Simulation summary

SrV<sub>4</sub>N<sub>4</sub> (strontium vanadium nitride) (space group I4/m); r²SCAN; density: 5.78 g/cm³; energy above competing phases: 81 meV/atom; cohesive energy: 5.59 eV/atom; states at Fermi level: 0.62 per eV per atom
CrTa<sub>11</sub>N<sub>12</sub> (chromium tantalum nitride) (space group P-62m); r²SCAN; density: 13.61 g/cm³; energy above competing phases: 39 meV/atom; cohesive energy: 7.46 eV/atom; states at Fermi level: 0.16 per eV per atom
Pd3SnO5 (space group P2/m); r2SCAN+rVV10; density: 7.79 g/cm³; energy above competing phases: 62 meV/atom; cohesive energy: 4.45 eV/atom; states at Fermi level: 0.12 per eV per atom
Sm2NiGeRu2O12 (space group P312); r2SCAN+rVV10; density: 6.32 g/cm³
HfFeP (hafnium iron phosphide) (space group Pnma); PBEsol; density: 11.10 g/cm³; energy above competing phases: -137 meV/atom; states at Fermi level: 0.77 per eV per atom
As2TeSeS (space group Cc, No. 9); optB86b-vdW; density: 4.48 g/cm³
LaBN<sub>2</sub> (space group R-3c); r2SCAN+rVV10; density: 5.72 g/cm³; energy above competing phases: 19 meV/atom; cohesive energy: 6.63 eV/atom
CoGaHfS<sub>5</sub> (cobalt gallium hafnium sulfide) (space group P-1); r2SCAN+rVV10; density: 5.12 g/cm³; cohesive energy: 4.71 eV/atom
Ta3Cr (space group Pm-3n); r²SCAN; density: 14.49 g/cm³; energy above competing phases: 87 meV/atom; cohesive energy: 6.76 eV/atom; states at Fermi level: 0.93 per eV per atom
intermetallic Sc<sub>6</sub>MnNi (space group Pmc2<sub>1</sub>); r²SCAN; density: 3.74 g/cm³; energy above competing phases: 34 meV/atom; cohesive energy: 4.13 eV/atom; states at Fermi level: 0.94 per eV per atom
CmSI (space group P2<sub>1</sub>/c); r2SCAN+rVV10; density: 7.66 g/cm³; energy above competing phases: 12 meV/atom; cohesive energy: 4.84 eV/atom
In<sub>3</sub>C<sub>5</sub>F<sub>5</sub> (space group P1); r2SCAN+rVV10; density: 4.49 g/cm³; energy above competing phases: 29 meV/atom; cohesive energy: 5.34 eV/atom; states at Fermi level: 0.00 per eV per atom
SrMnRuO<sub>5</sub> (strontium manganese ruthenium oxide) (space group C2); r²SCAN; density: 5.24 g/cm³; energy above competing phases: 220 meV/atom; cohesive energy: 5.06 eV/atom
HfBa<sub>2</sub>OS<sub>3</sub> (space group Pnma); r²SCAN; density: 4.60 g/cm³; energy above competing phases: 195 meV/atom; cohesive energy: 5.61 eV/atom
strontium hafnium sulfide (SrHfS<sub>3</sub>) (space group C2/m); r2SCAN+rVV10; density: 4.98 g/cm³; cohesive energy: 5.52 eV/atom
BaAlO2(O2) (space group P-1); r²SCAN; density: 4.06 g/cm³; energy above competing phases: 50 meV/atom; cohesive energy: 5.25 eV/atom
Hf2TiN4 (space group Pnma); r²SCAN; density: 8.87 g/cm³; energy above competing phases: 12 meV/atom; cohesive energy: 7.03 eV/atom
intermetallic Fe<sub>4</sub>Pd<sub>3</sub>Pt<sub>9</sub> (space group R3m); r²SCAN; density: 16.36 g/cm³; energy above competing phases: 5 meV/atom; cohesive energy: 5.40 eV/atom; states at Fermi level: 0.70 per eV per atom
MgPNS2 (space group P-3); r2SCAN+rVV10; density: 2.53 g/cm³; energy above competing phases: 224 meV/atom; cohesive energy: 4.02 eV/atom
Cu<sub>4</sub>TiAs<sub>2</sub>P<sub>2</sub> (space group R-3m); r2SCAN+rVV10; density: 6.08 g/cm³; energy above competing phases: 40 meV/atom; states at Fermi level: 0.28 per eV per atom
In<sub>4</sub>C (indium carbide) (space group P-1); r²SCAN; density: 6.42 g/cm³; cohesive energy: 3.43 eV/atom; states at Fermi level: 0.37 per eV per atom
Mg<sub>3</sub>Sb<sub>2</sub>As<sub>4</sub> (space group R-3m); r2SCAN+rVV10; density: 4.50 g/cm³; energy above competing phases: 126 meV/atom; cohesive energy: 2.91 eV/atom; states at Fermi level: 0.22 per eV per atom
Ru2O3 (space group C2/c); r²SCAN; density: 7.99 g/cm³; cohesive energy: 5.17 eV/atom; states at Fermi level: 0.105 per eV per atom
KCuMoS4 (space group I-4); r²SCAN; density: 3.10 g/cm³; energy above competing phases: 11 meV/atom; cohesive energy: 4.01 eV/atom